We ran DD-PBE0 on Au$_{2}$CdHfSe$_{2}$Te$_{2}$ (Fmm2) (in the Ag$_{2}$CdHfSe$_{2}$Te$_{2}$ lattice) and found that its calculated VBM–CBM gap is 0.78 eV.
We ran LDA on BaPtZnGa$_{2}$ (I$\bar{4}$m2) and found that its volume is 20.5 Å3/atom.
We ran r²SCAN+SOC on Lu$_{3}$AsS$_{2}$ (P$\bar{3}$m1) and found that its DOS near E$_{F}$ (about ±0.2 eV) is 0.334 states/eV per atom.
We ran PBEsol on CuSc$_{4}$C$_{2}$S (P$\bar{6}$m2) and found that its wavenumber of the lowest-lying optical phonon at the Brillouin zone centre (negative if imaginary) is 94.65 cm-1.
We ran HSE06 on Au$_{2}$Zn$_{3}$ (R$\bar{3}$m) (in the Pd$_{2}$Zn$_{3}$ lattice) and found that its calculated VBM–CBM gap is 0.00 eV.
We ran vdW-DF on InGaSe2 (P3m1) (+4.5% shear strain between [11-20] and [0001]) and found that its total energy per atom referenced to zero strain is 0.874 meV/atom and its shear stress τ is 0.187 GPa.
When Rb$_{2}$MgGeO$_{4}$ (I$\bar{4}$) is calculated with DSH, the calculated VBM–CBM gap is 7.56 eV.
We ran LDA on ottemannite tin sesquisulfide ((001)-plane biaxial strain: -0.5%) and found that its total energy per atom referenced to zero strain is 0.270 meV/atom and its mean in-plane stress σ$_{∥}$ (positive = tensile) is -0.398 GPa.
When CaPb$_{2}$TeO$_{6}$ (C2/m) is calculated with PBEsol, the formation enthalpy is -1.62 eV atom⁻¹.
We ran HSE06 on PbN3Cl (P2_1/m) (under uniaxial strain of +0.8% in the [001] direction) and found that its calculated smallest valence-to-conduction band gap at the same k-point is 3.860 eV.
When CoB (Pnma) (+0.8% biaxial strain in the (001) plane) is calculated with PBEsol, the wavenumber of the lowest-lying optical phonon at the Brillouin zone centre (negative if imaginary) is 198.6 cm-1.
When BaPtZn (P6$_{3}$/mmc) (-1% strain applied along the [11$\bar{2}$0] axis) is calculated with r2SCAN, the wavenumber of the lowest-lying optical phonon at the Brillouin zone centre (negative if imaginary) is 47.54 cm-1.
When SnCO$_{2}$Cl (C2/m) is calculated with r2SCAN (remark: doubtful), the conduction-band effective mass is 5.14 m0.
When CuAu-ordered Ga$_{0.5}$Al$_{0.5}$As (P$\bar{4}$m2) (at a pressure of 8 GPa) is calculated with r2SCAN (remark: without LO-TO splitting), the highest phonon wavenumber at q = 0 (without LO–TO splitting) is 412 cm-1.
We ran PBEsol on Nb2CuCS2 (P3m1) (-1% biaxial strain in the (11-20) plane) and found that its volume is 14.1 Å3/atom.
When ordered ZnS$_{0.75}$Se$_{0.25}$ (Cm) is calculated with HSE06, the calculated VBM–CBM gap is 3.03 eV.
We ran PBEsol on WPtRh (I4mm) and found that its volume is 14.7 Å3/atom.
When CaSc$_{2}$Pd$_{3}$ (P4/mmm) is calculated with r2SCAN (remark: without LO-TO splitting), the highest phonon wavenumber at q = 0 (without LO–TO splitting) is 239 cm-1.
We ran MACE-MPA-0 (machine-learned potential) on RuPdGe$_{2}$ (P4/mmm) (remark: without LO-TO splitting) and found that its highest phonon wavenumber at q = 0 (without LO–TO splitting) is 199 cm-1.
We ran HLE17 on 1T-Sc$_{2}$CCl$_{2}$ (P$\bar{3}$m1) and found that its calculated smallest valence-to-conduction band gap at the same k-point is 1.462 eV.
We ran LDA on BaSrGe (F$\bar{4}$3m) and found that its K$_{0}$ is 26 GPa.
When NbW$_{2}$C$_{2}$N (Amm2) is calculated with LDA, the volume is 10.4 Å3/atom.
When EuSb2O4I (P4/mmm) is calculated with PBEsol, the cell parameter a is 3.832 Å, the unit-cell parameter c is 9.361 Å, the mass density is 7.085 g/cc and the mean NN distance is 2.361 Å.
When K$_{2}$AlH$_{5}$ (P4/mmm) is calculated with r2SCAN, the wavenumber of the lowest-lying optical phonon at the Brillouin zone centre (negative if imaginary) is 103.9 cm-1.
We ran PBEsol on BaPdLi$_{2}$ (R$\bar{3}$m) (remark: without LO-TO splitting) and found that its highest phonon wavenumber at q = 0 (without LO–TO splitting) is 391 cm-1.
When LaRuBN (P4/nmm) is calculated with LDA, the volume is 13.4 Å3/atom.
When SnPbCl$_{4}$ (P$\bar{1}$) is calculated with PBEsol (remark: without LO-TO splitting), the highest phonon wavenumber at q = 0 (without LO–TO splitting) is 206 cm-1.
When wolframite nickel(II) tungstate ((001)-plane biaxial strain: +2%) is calculated with r2SCAN (remark: not the ground state), the wavenumber of the lowest-lying optical phonon at the Brillouin zone centre (negative if imaginary) is 90.82 cm-1.
We ran PBEsol on CaPd2Sn (P4/mmm) and found that its DOS near E$_{F}$ (about ±0.2 eV) is 0.352 states/eV per atom, its Fermi velocity averaged over the Fermi surface is 6.873 10⁵ m/s, its Voigt–Reuss–Hill shear modulus is 27.60 GPa, its Young's modulus (Voigt–Reuss–Hill average) is 75.73 GPa, its C$_{11}$ is 155.1 GPa and its C$_{12}$ is 63.69 GPa.
We ran LDA on Ti$_{2}$N$_{2}$O (I4/mmm) and found that its volume is 13.6 Å3/atom.
When ordered Si$_{0.5}$Sn$_{0.5}$ (P6$_{3}$mc) ((0001)-plane biaxial strain: -1%) is calculated with GFN1-xTB (tight binding), the wavenumber of the lowest-lying optical phonon at the Brillouin zone centre (negative if imaginary) is 21.60 cm-1.
We ran PET-OMAD-S (machine-learned potential) on TiRu$_{2}$IrAl$_{2}$ (Cmmm) and found that its formation enthalpy is -0.84 eV atom⁻¹.